DFT results

SCAN gives ordered CuIn0.5Ga0.5O2 (P-3m1, no. 164) an electron effective mass of 0.47 mₑ.
mBJ predicts that ordered Mg0.25Cd0.25Zn0.5O (Imm2, no. 44) (remark: doubtful: the cells may differ in a second way, such as a distortion that only some of them made, so their differences needn't come from the stated change) has an electron effective mass of 0.34 mₑ.
LDA predicts that Al2InSc3N6 (C2, no. 5) has an electron effective mass of 0.47 mₑ.
r2SCAN gives Al5GaN6 (Amm2, no. 38) an electron effective mass of 0.32 mₑ.
r2SCAN gives Hf2ZrBa3O9 (P4/mmm, no. 123) an electron effective mass of 0.54 mₑ.
PBE gives ordered ZnTe0.5Se0.5 (P3m1, no. 156) an electron effective mass of 0.08 mₑ.
PBE+D3(BJ) predicts that VCl2 (C2/m, no. 12) (-3% isotropic strain within the (001) plane) (remark: doubtful) has an electron effective mass of 1.59 mₑ.
r2SCAN predicts that SnTiCa2O6 (P4/mmm, no. 123) (external pressure of 12 GPa) (remark: doubtful) has an electron effective mass of 0.65 mₑ.
WC gives half-Heusler FeTaSb an electron effective mass of 0.34 mₑ.
PBE gives NbPO5 (Cc, no. 9) (remark: doubtful: the cell's symmetry or starting geometry may have kept it from a lower structure) an electron effective mass of 1.53 mₑ.
PBEsol predicts that ZnBe3O4 (Amm2, no. 38) ([001], [010] shear strain component = +2.4%) has an electron effective mass of 0.47 mₑ.
PBE gives TaY2AsO8 (Cm, no. 8) an electron effective mass of 1.46 mₑ.